According to DFT (r2SCAN), a Ga atom (bonded to 4 O; 3.08 Å from the defect) at interstitial H (charge +1; as a hydroxyl; nearest metals In at 2.6 Å, In at 2.8 Å, In at 2.8 Å, In at 3.0 Å and Ga at 3.1 Å) in amorphous In-Ga-Zn-O (In:Ga:Zn = 2:1:1) (remark: not checked against measurements; a learned potential made the glass; without the cell's charged background, about 0.2 eV higher per unit of positive charge; with the core hole its sign may differ) has a Ga 1s binding energy shift in the initial-state approximation, relative to the Ga mean in the pristine film of -0.08 eV and an initial-state ΔBE(Ga 1s) vs. the same atom without the defect of 0.07 eV. According to DFT (r2SCAN), a Ga atom (bonded to 4 O; to 5 O without the defect; 2.11 Å from the defect) at an O vacancy holding one H (charge +1; as H on metal; the missing O was bonded to 1 In and 2 Ga; nearest metals Ga at 1.9 Å, Ga at 2.1 Å, In at 2.3 Å, Zn at 2.8 Å and Zn at 3.1 Å) in amorphous InGaZnO4 (remark: not checked against measurements; a learned potential made the glass; includes a lasting rearrangement of the glass; without the cell's charged background, about 0.2 eV higher per unit of positive charge; with the core hole its sign may differ) has a Ga 1s binding energy shift in the initial-state approximation, relative to the Ga mean in the pristine film of 0.01 eV and an initial-state ΔBE(Ga 1s) vs. the same atom without the defect of 0.45 eV.